| formula | case | theory | remark | result |
|---|---|---|---|---|
| wurtzite Al0.67Sc0.33N with La on 8.33% of the cation sites | (0001) film at -3% biaxial strain, one quasi-random Al28Sc16La4N48 cell, single domain | DFT (PBEsol) | not checked against measurements | elastic tensor component C11 253 GPa; elastic tensor component C12 145 GPa; elastic tensor component C13 118 GPa; elastic tensor component C33 240 GPa; elastic tensor component C44 57 GPa |
| gaseous InH3(PH3) | name: trihydrido(phosphine)indium | binary-encounter-Bethe (BEB) theory on Hartree-Fock orbitals with an ωB97M-V threshold | not checked against measurements | maximum of the total ionization cross section σ_ion(E) for electron collisions 10.2 Å²; position of the maximum in the electron ionisation cross-section 65 eV |
| amorphous SiO₂ surface with an OH density of 4.1 nm⁻² | reaction O-H* + Ru(acac)2(CO)2 → O-Ru(acac)(CO)2* + Hacac (Ru(acac)2(CO)2 = bis(acetylacetonato)dicarbonylruthenium) at a full inhibitor layer of bis(dimethylamino)dimethylsilane (bound by SiMe2(NMe2)2 + H* → SiC4H12N* + C2H7N; 2.1 per nm²), supercell area 1.45 nm², p_gas = 10 Pa | transition-state theory on rev-vdW-DF2//r²SCAN+rVV10 | not checked against measurements; a structure isn't fully relaxed; from a constrained structure, not a true saddle; one patch of a glass that a learned potential made; the slab has a lower form; the top may be a constrained point on the way into the layer; with estimated vibrations | log10 of the rate constant from the adsorbed state in s⁻¹ at 250 °C -13.8 |
| dissociation of adsorbed BH₂Cl into adsorbed BH₂ and Cl on Ir(111) | - | optB88-vdW//rev-vdW-DF2 | the same calculation in rev-vdW-DF2 missed its lab check; the barrier may be far too high, as the path may not begin at the reactant's lowest pose; further bonds break past the saddle | activation energy from the adsorbed reactant 1.05 eV; transition-state level on the energy profile, with the gas-phase reactant as zero -0.86 eV |
| an O vacancy with added N near the interface of amorphous Al2O3 on amorphous InGaZn4O7 | 0.2 Å into the amorphous Al2O3 from interface 1 | r2SCAN meta-GGA | one site in one model; the glass itself may hold the carrier; the same calculation in HSE06 missed its lab check | +1/-1 trap level above the valence band edge of amorphous InGaZn₄O₇ 0.34 eV |
| interstitial O at the Σ27 35.4° asymmetric GB (1 4̄ 1)/(1̄1 4̄ 5) in fcc Rh | stability rank 2 (of 146 sites, from the most stable down) by ML interatomic potential, 1.09 solute atoms per nm² of area | r2SCAN meta-GGA | not checked against measurements | solute segregation energy with respect to the most stable solute site in bulk Rh (negative for attraction) -2.22 eV |
| bare (111) face of copper | reaction RuO4 → RuO3* + O* at a full inhibitor layer of pivalic acid (bound by tBuCOOH → C5H9O2* + ½ H2; 3.4 per nm²), in-plane cell area 1.48 nm² | r²SCAN+rVV10 | not checked against measurements; from a constrained structure, not a true saddle; the inhibitors move aside, over an unknown barrier | transition-state energy relative to the separated reactants -2.87 eV; reaction barrier from the adsorbed state 0.77 eV; ΔE‡ shift of the TS level by the inhibitor (inhibited − uninhibited, best site on each) -0.06 eV |
| CH₃CHCHC(ads) on Ru(0001) | - | optB88-vdW//rev-vdW-DF2 | the same calculation in rev-vdW-DF2 missed its lab check | reaction energy of formation from gaseous CH₄ and gaseous H₂ 2.77 eV |